Simulation summary

Calculations on a sheet of HfPtSe2Te2 (-0.75% biaxial strain in its plane) with PBEsol (remark: doubtful) yield a WF of 4.63 eV.
Calculations on an atomically thin sheet of Cl4OSc4Si with PBEsol (remark: doubtful) yield a WF of 4.36 eV.
Calculations on an atomically thin sheet of ordered InSbSe0.5STe1.5 with r2SCAN yield a WF of 5.33 eV.
Calculations on an atomically thin sheet of CuO (constrained to the SnO lattice) with PBE+SOC yield a WF of 4.68 eV.
With PBE, we obtain for an atomically thin sheet of HfS2Se2Sn (uniaxially strained in-plane by +1%, normal to a shortest lattice vector) (remark: doubtful) a WF of 6.15 eV.
Calculations on a sheet of NiPS3 (+4.5% biaxial strain in its plane) with r2SCAN (remark: doubtful) yield a WF of 5.46 eV.
Calculations on an atomically thin sheet of S2SeTi2 with PBE yield a WF of 4.60 eV.
With AM05, we obtain for an atomically thin sheet of MoNbS3Se (under an in-plane biaxial strain of +1%) (remark: doubtful) a WF of 5.91 eV.
With revPBE, we obtain for an atomically thin sheet of S6TiVZr a WF of 5.65 eV.
Calculations on an atomically thin sheet of SnTe4Zr with WC yield a WF of 5.27 eV.
With WC, we obtain for an atomically thin sheet of ordered Hf0.5Zr0.5TeSe (under an in-plane biaxial strain of -0.8%) (remark: doubtful) a WF of 5.00 eV.
Calculations on an atomically thin sheet of CrSe2 (uniaxially strained in-plane by +1%, normal to a shortest lattice vector) with r2SCAN yield a WF of 6.08 eV.
With PBE, we obtain for an atomically thin sheet of CuTe a WF of 4.49 eV.
With PBEsol, we obtain for an atomically thin sheet of ordered W0.25Mo0.75Se0.25Te1.75 (remark: doubtful) a WF of 4.50 eV.
With PBEsol, we obtain for an atomically thin sheet of Al2Ge2S5 (remark: doubtful) a WF of 5.38 eV.
Calculations on an atomically thin sheet of MoO6Te with PBE (remark: doubtful) yield a WF of 8.41 eV.
With PBE, we obtain for an atomically thin sheet of Te2W (under an in-plane biaxial strain of +1.6%) a WF of 4.46 eV.
With r2SCAN, we obtain for an atomically thin sheet of Se6Sn2V a WF of 5.84 eV.
Calculations on a sheet of Si with PBE+D3(BJ) yield a WF of 4.72 eV.
Calculations on a sheet of TiSnSe2S2 (on the lattice of ZrSnSe2S2) with PBEsol (remark: doubtful) yield a WF of 6.00 eV.
With PBE, we obtain for a sheet of WReS4 (+0.5% biaxial strain in its plane) a WF of 4.31 eV.
Calculations on an atomically thin sheet of Br6FeRu with HSE06 (remark: doubtful: this k-mesh is coarse for a metal) yield a WF of 5.99 eV.
With revPBE, we obtain for an atomically thin sheet of BrOV a WF of 4.93 eV.
With PBEsol, we obtain for an atomically thin sheet of ClNiPZn (remark: doubtful) a WF of 4.82 eV.